Simulation summary

TASK on r2SCAN geometries run on α-phase Ga₂O₃ (space group R-3c) with 3.12% of the Ga atoms replaced by Ge (1.3×10²¹ cm⁻³), neutral dopants in a periodic supercell, undoped r2SCAN lattice parameters, without SOC (remark: not checked against measurements) finished: dopant scattering potential for electrons (rms matrix element times cell volume, between states 0.70 Å⁻¹ apart and 1.31 eV from the band edge) = 79 eV Å³
PBEsol on HSE06 geometries run on SiO₂/Si(110), interstitial H (charge -1; 8.4 Å into the Si from the interface; nearest its centre are H at 0.0 Å, Si at 1.7 Å and Si at 2.4 Å) in a stack (remark: atoms' shifts narrowly missed their lab check; one small model of the interface) finished: initial-state Si 2p binding-energy shift caused by the defect (one atom 1.7 Å from the defect's centre) = -0.45 eV, initial-state Si 2p binding-energy shift caused by the defect (one atom 2.4 Å from the defect's centre) = -0.33 eV, initial-state Si 2p binding-energy shift caused by the defect (mean over 2 atoms 2.5 Å from the defect's centre) = -0.32 eV, initial-state Si 2p binding-energy shift caused by the defect (mean over 3 atoms 2.6 Å from the defect's centre) = -0.44 eV, initial-state Si 2p binding-energy shift caused by the defect (one atom 2.8 Å from the defect's centre) = -0.26 eV, initial-state Si 2p binding-energy shift caused by the defect (mean over 2 atoms 2.9 Å from the defect's centre) = -0.27 eV
r2SCAN run on Ru (P63/mmc), in shear on (0001) along [2-1-10], other stresses relaxed finished: lowest phonon frequency (over a small supercell's wavevectors without the translations, negative if imaginary, at 7% shear strain) = 2.74 THz
r2SCAN run on molybdenum (Im3̄m), pair of substitutional tantalum (replacing molybdenum) and interstitial oxygen atoms, separated by 2.12 Å, 2 host atoms adjacent to both, 3 Mo around O, 108-site supercell finished: change in the relaxation volume on pairing = 0.0 Å³, largest displacement of a host atom = 0.37 Å, Bader charge of Ta = 0.78 e, shortest Ta-Mo distance = 2.77 Å, displacement of Ta off the lattice site = 0.02 Å, Bader charge of O = -1.30 e